{"compound": "S in-diffusion saddle point at the (111)-oriented Pd surface", "system": "between the most stable absorbed states of S at depths ≤ 2.15 Å and 2.15–4.3 Å, at 1.7 atoms/nm²", "method": "rev-vdW-DF2", "remark": "the saddle leads to a state with a displaced host atom", "height of S above the clean surface's top atoms [Å]": -1.10, "distance from S to the nearest Pd [Å]": 2.24, "Bader charge of S [e]": -0.02}